First-principles data

compound  space group  method  ΔEf [eV atom⁻¹]
LuRu2BP  Cmcm, No. 63  MACE-MPA-0 (machine-learned potential)  -0.70